{"formula": "RhNbTi2", "sg": "P4/mmm", "xc": "r2SCAN", "E_form [eV/atom]": -0.45}
{"formula": "TaCaO2N", "sg": "I212121", "xc": "HSE06", "E_form [eV/atom]": -2.47}